First-principles data

1. Cl-passivated Si(100)-2×1 with each dimer atom bonded to one Cl, SiH3Cl adsorbed, 1.18 nm² cell: r2SCAN+rVV10 shortest distance from the molecule's Si to the surface's Cl 3.65 Å